Simulation summary

Q: What does BLYP give for LaYAl2O6 in I-42m (remark: doubtful)?
A: The hole mass (harmonic mean over directions) is 1.188 m_e.